DFT results

As1 Cr1 O4 in Pnma, T = 300 K by r2SCAN+U → lattice contribution to the thermal conductivity along a within one grain of size 100 nm 8.8 W m⁻¹ K⁻¹, lattice contribution to the thermal conductivity along b within one grain of size 100 nm 11 W m⁻¹ K⁻¹, grain-interior phonon thermal conductivity parallel to c at 100 nm grain size 9.2 W m⁻¹ K⁻¹
O1 Sc3 in P6322 by r2SCAN meta-GGA (remark: has imaginary modes) → minimum phonon frequency (negative if imaginary) -141 1/cm, max. phonon frequency 374 1/cm
B6 Ba3 Ge2 O16 in P-1, T = 600 K by r2SCAN meta-GGA → phonon frequency below which 50% of the heat is carried 64 1/cm, phonon frequency below which 90% of the heat is carried 336 1/cm
Al3 C4 Y5 in P4/mbm by r2SCAN meta-GGA → plasma energy ħω_p 2.3 eV, rms Fermi velocity 0.31 ×10⁶ m/s, logarithmic average phonon frequency ω_log 27 meV, Allen–Dynes root-mean-square phonon frequency ω_2 35 meV, product λ⟨ω²⟩ of electron-phonon coupling strength and mean-square phonon energy 550 meV², phonon energy ħω where cumulative λ(ω) reaches λ/2 26 meV
ordered Cd0.2Zn0.8S in P3m1 by r2SCAN meta-GGA → second-order elastic constant C11 112 GPa, second-order elastic constant C12 54.5 GPa, second-order elastic constant C13 45.5 GPa, second-order elastic constant C33 144 GPa, second-order elastic constant C44 24.1 GPa, second-order elastic constant C14 -0.1 GPa
Ba1 Nd2 O5 Zn1 in I4/mcm by r2SCAN meta-GGA → 298 K rms displacement ⟨u_c²⟩^(1/2) of barium atoms 0.083 Å, 298 K rms displacement ⟨u_⊥c²⟩^(1/2) of barium atoms 0.085 Å, 298 K rms displacement ⟨u_c²⟩^(1/2) of neodymium atoms 0.070 Å, 298 K rms displacement ⟨u_⊥c²⟩^(1/2) of neodymium atoms 0.063 Å, 298 K rms displacement ⟨u_c²⟩^(1/2) of zinc atoms 0.058 Å, 298 K rms displacement ⟨u_⊥c²⟩^(1/2) of zinc atoms 0.078 Å
Bi6 Co1 O16 S2 in C2 by r2SCAN+U (remark: without LO-TO splitting) → top zone-centre optical mode 1172 1/cm
SrBr2 in Pnma, at 300 K by r2SCAN+rVV10 → third-order anharmonic force in classically sampled thermal configurations as a percent of the harmonic force 25, percent of heat-carrying phonon scattering due to four-phonon processes 8, 100 × κ_C/(κ_P + κ_C) 7
CdBeTe2 in Pna21 by r2SCAN+rVV10 → specific heat at constant volume at 298 K 0.241 kJ/(kg K)
Ag1 Al2 Cu1 S4 in I-42m by r2SCAN meta-GGA → 298 K rms displacement ⟨u_c²⟩^(1/2) of silver atoms 0.140 Å, 298 K rms displacement ⟨u_⊥c²⟩^(1/2) of silver atoms 0.150 Å, 298 K rms displacement ⟨u_c²⟩^(1/2) of copper atoms 0.113 Å, 298 K rms displacement ⟨u_⊥c²⟩^(1/2) of copper atoms 0.140 Å, 298 K rms displacement ⟨u_c²⟩^(1/2) of aluminum atoms 0.098 Å, 298 K rms displacement ⟨u_⊥c²⟩^(1/2) of aluminum atoms 0.092 Å
Cr3 Mn3 O8 in C2/m, T = 300 K by r2SCAN+U → phonon frequency below which 50% of the heat is carried 80 1/cm, phonon frequency below which 90% of the heat is carried 224 1/cm
Ba1 Fe1 Ni3 O8 in C2/m, T = 600 K by r2SCAN+U → lattice contribution to the thermal conductivity parallel to a 7.3 W m⁻¹ K⁻¹, lattice thermal conductivity along the b axis 9.2 W m⁻¹ K⁻¹, lattice thermal conductivity along the c axis 3.6 W m⁻¹ K⁻¹